Compound; Space group; Functional; Bulk elastic modulus [GPa]
ordered Zn₀.₇₅Hg₀.₂₅S; P-43m, no. 215; DFT-PBEsol; 74